transition-state theory on rev-vdW-DF2//r2SCAN+rVV10 run on NH₂/NH-terminated amorphous Si₃N₄ (4.3 NH₂/nm², 4.3 NH/nm²), reaction WF6 → WF5* + F* at a full inhibitor layer of acetylacetone (enol) (bound by Hacac + NH2* → C5H7O2* + NH3; 3.4 per nm²), less one molecule per cell,, 1.16 nm² slab cell, gas phase at 10 Pa (remark: not checked against measurements; a product has no bond to the surface, and might desorb; a surface atom is drawn up, over an unknown barrier; an unconfirmed saddle; its edge-sharing tetrahedra may be unusually reactive; one patch of a glass that a learned potential made; the slab has a lower form; with estimated vibrations) finished: log10 of the site-normalized net reaction rate in s⁻¹ at 250 °C, with competing channels neglected = -12.8, log10 of the site-normalized net reaction rate in s⁻¹ at 400 °C, with competing channels neglected = -9.7, log10 of the site-normalized net reaction rate in s⁻¹ at 550 °C, with competing channels neglected = -7.8
transition-state theory on optB88-vdW//r2SCAN+rVV10 run on bare tungsten(110), reaction Hf(NMe2)4 → C8H23HfN4* + H* (by C-H scission; Hf(NMe2)4 = tetrakis(dimethylamido)hafnium) at a full inhibitor layer of 2,2,6,6-tetramethyl-3,5-heptanedione (enol) (bound by Hthd → C11H19O2* + ½ H2; 1.3 per nm²), less one molecule per cell,, 1.48 nm² slab cell, gas phase at 10 Pa (remark: not checked against measurements; with estimated vibrations) finished: log10 of the site-normalized net reaction rate in s⁻¹ at 150 °C, with competing channels neglected = 4.1, log10 of the site-normalized net reaction rate in s⁻¹ at 250 °C, with competing channels neglected = 4.1, log10 of the site-normalized net reaction rate in s⁻¹ at 350 °C, with competing channels neglected = 4.0